According to optB88-vdW+U+SOC, rhombohedral perovskite praseodymium orthoaluminate has a total magnetic moment per atom of 0.39 Bohr magnetons per atom. According to LDA, Sc2MnNiAu8 [I4/mmm, No. 139] has a total magnetic moment per atom of 0.30 Bohr magnetons per atom. According to r²SCAN, VCrPt4 [Pmmm, No. 47] (uniaxial strain ε = +3% along [010]) (remark: doubtful) has a total magnetic moment per atom of 0.26 Bohr magnetons per atom. According to GGA-PBEsol, L12 CrNi3 has a total magnetic moment per atom of 0.54 Bohr magnetons per atom. According to LDA, FeIr5 [Cmmm] (+2.4% uniaxial strain along [100], other dimensions held) has a total magnetic moment per atom of 0.00 Bohr magnetons per atom. At the LDA level, corundum-type chromium sesquioxide (remark: not the ground state) shows a total magnetic moment per atom of 1.20 Bohr magnetons per atom. At the HSE06+D3(BJ) level, vanadium(IV) telluride [P-3m1, No. 164] ([1-100]–[0001] shear strain: +2.4%) shows a total magnetic moment per atom of 0.48 Bohr magnetons per atom. According to PBEsol+SOC, Mn5Pt [Cmmm] (remark: doubtful) has a total magnetic moment per atom of 0.37 Bohr magnetons per atom.